Calculated properties

formula & space group & functional & result \\
\hline
rhombohedral Cu₂Rh₃ & R-3m, no. 166 & r2SCAN meta-GGA & DOS within ~0.2 eV of EF 1.033 states/eV per atom; Voigt–Reuss–Hill shear modulus 105.9 GPa; Hill Young's modulus EH 274.7 GPa; elastic stiffness constant C11 404.0 GPa; elastic stiffness constant C12 145.8 GPa; elastic stiffness constant C13 137.8 GPa \\
cubic BaHgNaSb & F-43m, no. 216 & DFT (PBEsol) & Voigt–Reuss–Hill shear modulus 12.28 GPa; Hill Young's modulus EH 32.34 GPa; elastic stiffness constant C11 49.49 GPa; elastic stiffness constant C12 19.32 GPa; elastic stiffness constant C44 10.70 GPa \\
Co3Ag2Cu & C2/m & r2SCAN meta-GGA & average of the 12 shortest interatomic distances from the Ag site 2.708 Å \\
Rb2KAu3Bi2 & R-3m & DFT (PBEsol) & volume 32.2 Å3/atom \\